| Crystal | Space group | System | Method | Remark | Result |
|---|---|---|---|---|---|
| Fe5Ir6Ga | Cmmm | - | r²SCAN | - | mean Bader atomic volume of iron 9.2 Å^3; mean Bader atomic volume of iridium 17.7 Å^3; mean Bader atomic volume of gallium 9.7 Å^3 |
| K3Ca2USe6 | C2/m | - | r2SCAN+rVV10 | - | magnetic moment 0.00 Bohr magnetons per atom |
| TbErGeBr2 | No. 156 | - | r2SCAN+rVV10 | - | effective mass of electrons 0.30 m_0 |
| Li5In4 | No. 164 | - | r²SCAN | metallic, and in good metals electrons carry most of the heat | electron thermal conductivity ke at room temperature (WF law) 54 W m⁻¹ K⁻¹; bulk/shear modulus ratio 1.32; longitudinal sound velocity vL 3.93 km/s; transverse acoustic velocity 2.41 km/s; mean acoustic wave velocity 2.66 km/s; Debye temperature 296 K; glass limit of κ_lat 0.68 W m⁻¹ K⁻¹ |
| Pd3B | P6322 | - | r²SCAN | - | ωp 5.26 eV; rms electron group velocity at EF 6.47 ×10⁵ m/s; interconnect figure of merit ρλ 11.9 ×10⁻¹⁶ Ω m²; smallest principal plasma frequency 5.03 eV; plasma frequency along the direction where it is highest 5.70 eV; product of resistivity and electron mean free path along the most favourable axis 10.2 ×10⁻¹⁶ Ω m² |
| K2MnP2O7 | No. 14 | - | HSE | - | magnitude of the largest Mn magnetic moment within atomic spheres 4.30 Bohr magnetons |
| Rb2U2VS6 | No. 12 | - | r2SCAN+rVV10 | - | U atomic magnetic moment μ(U) 2.01 Bohr magnetons; V atomic magnetic moment μ(V) 2.26 Bohr magnetons |
| Co4Ni3 | No. 71 | - | r²SCAN | - | product of resistivity and electron mean free path along the least favourable axis 10.4 ×10⁻¹⁶ Ω m²; transport spin polarization 59 % |
| Cs4NpO5 | No. 79 | Np-237 Moessbauer spectrometry | r²SCAN | - | Np isomer shift relative to NpAl2 -55 mm/s |
| Hf5Si3N | P63/mcm | - | r²SCAN | - | product of resistivity and electron mean free path along the least favourable axis 34.6 ×10⁻¹⁶ Ω m² |
| Y2Pt6ZnB | R-3m | - | r²SCAN | - | unscreened free-electron (Drude) plasma energy 3.50 eV; smallest principal value of unscreened ħω_p 3.34 eV; total solar absorptance of an opaque surface 45 %; fraction of daylight transmitted by a 10-nm-thick film 20 %; spectral extent of optical hyperbolicity 0.00 eV; average interband ε₂ between 800 and 2500 nm 27 |
| CsAg2SnCl8 | No. 2 | - | HSE | - | calculated direct band gap 0.74 eV; calculated fundamental gap including spin–orbit effects 0.71 eV |